Calculated properties

cubic Sr3SnOS4 (Pa-3) by DFT-r2SCAN -> mean atomic volume 24 Å³ per atom
orthorhombic MnCo2CuInSi (Pmmn) by DFT-r2SCAN -> mean atomic volume 13 Å³ per atom
monoclinic Al2RuO5 (P21/c) by DFT-r2SCAN -> mean atomic volume 9 Å³ per atom
V3Fe5Zn2 (P4mm) by DFT-r2SCAN -> mean atomic volume 13 Å³ per atom
tetragonal MnFeAl4 (P4/mmm), NM calculation by DFT-r2SCAN -> mean atomic volume 13 Å³ per atom
monoclinic FeScSe3 (C2/m) by r2SCAN+rVV10 -> mean atomic volume 24 Å³ per atom
monoclinic LaTi3O6 (P21/m) by r2SCAN+U -> mean atomic volume 12 Å³ per atom
triclinic Ba3ScInN4 (P-1) by DFT-r2SCAN -> mean atomic volume 20 Å³ per atom
monoclinic Sc(AsF6)F2 (P21/c) by r2SCAN+rVV10 -> mean atomic volume 14 Å³ per atom
triclinic Mg3TiO5 (P-1) by DFT-r2SCAN -> mean atomic volume 10 Å³ per atom
cubic Fe3Co4Ga (Im-3m) by DFT-r2SCAN -> mean atomic volume 11 Å³ per atom
trigonal CrGe4 (P-3m1) by DFT-r2SCAN -> mean atomic volume 21 Å³ per atom
orthorhombic Sm4EuNi3C (Pmmm) by DFT-r2SCAN -> mean atomic volume 24 Å³ per atom
orthorhombic TiNiGe (Pnma) by DFT-r2SCAN -> mean atomic volume 14 Å³ per atom
monoclinic Pd2HfTaSe6 (P2/m) by r2SCAN+rVV10 -> mean atomic volume 23 Å³ per atom
orthorhombic CuSiO (C222) by DFT-r2SCAN -> mean atomic volume 14 Å³ per atom